DFT results

A Zn atom (bonded to 4 O at 1.89 to 2.15 Å) in melt-quenched amorphous InGaZnO₄ (quench rate 3 K/ps) (quenched, defect-free, sample ID 2) was studied in r2SCAN (remark: such values missed their lab check; a learned potential made the glass), where its ⁶⁷Zn quadrupole coupling constant (C_Q) equals -31.6 MHz and its ηQ equals 0.84.